First-principles data

Calculations on Lu2RuNi3 (R-3m) (-1.2% biaxial strain in the (10-10) plane) with HSE06 hybrid DFT yield an electronic DOS in a window of about ±0.2 eV centered on the Fermi energy of 0.679 states/eV per atom, a total energy per atom referenced to zero strain of 2.550 meV atom⁻¹ and a mean in-plane stress (negative in compression) of -2.477 GPa.
Calculations on the zirconium platinum oxide ZrPtO$_{4}$ (I4$_{1}$md) with HSE06 hybrid DFT yield a mean atomic volume of 11.8 A^3/atom.
Calculations on MgAg$_{2}$SiTe$_{4}$ (I-42m) with PET-OMat-S+D3(BJ) (machine-learned potential) yield a lowest ω$_{opt}$(Γ) (< 0 if imaginary) of 27.65 cm⁻¹, a direction-averaged lattice contribution to the thermal conductivity at 300 K of 0.604 W/m·K, a basal-plane (⊥ c) lattice thermal conductivity at T = 300 K of 0.686 W/m·K, a κ$_{ph}$ ∥ c at 300 K of 0.441 W/m·K and a directionally averaged lattice thermal conductivity at 300 K without isotope scattering of 0.611 W/m·K.
With DFT (PBEsol), we obtain for the potassium yttrium thallium iodide K$_{2}$YTlI$_{6}$ (R3) a calculated E$_{gap}$ of 2.85 eV.
Calculations on In$_{2}$SeS (R3m) with DFT (PBEsol) yield a mean atomic volume of 23.9 A^3/atom.
With HISS+SOC, we obtain for the copper titanium sulfide Cu$_{2}$TiS$_{3}$ (C2/m) (with the lattice vectors of Cu$_{2}$HfS$_{3}$) a calculated smallest direct gap of 1.899 eV.
Calculations on magnesium cyanamide (I-4m2) with DFT (PBEsol) yield a lowest ω$_{opt}$(Γ) (< 0 if imaginary) of 170.9 cm⁻¹, an orientationally averaged electronic relative permittivity ε$_{r}$,∞ of 2.824, a long-wavelength index of refraction (isotropic average) of 1.681 and a linear birefringence (e-ray index minus o-ray index) of 0.449.
With r2SCAN meta-GGA, we obtain for the yttrium copper silicide YCu$_{3}$Si$_{2}$ (Cmmm) an electron-phonon coupling parameter of 0.315 and a mean free path of electrons at 300 K of 11.86 nm.